{"compound": "zinc blende NbN", "space_group": "F-43m", "method": "SevenNet-l3i5 (machine-learned potential)", "total energy with respect to the NaCl-type structure [meV per atom]": 210.7}